Computed values

At the r2SCAN+rVV10 level, the reaction Si-O + NH3 → Si-NH2 + H-O of one molecule with one Si-O bond in SiOₓ glass (x = 1.5, simulated as Si44O66) (at one 1.63 Å Si–O bond picked for a low product, with the attacked Si bonded to 4 O, and the leaving O to 2 Si at 153° to the bond, before the molecule arrives) (remark: the glass is a bond-switching model) shows a Bader atomic charge Q of the attacked silicon centre of 3.27 e and a QTAIM charge of the leaving O atom of -1.64 e.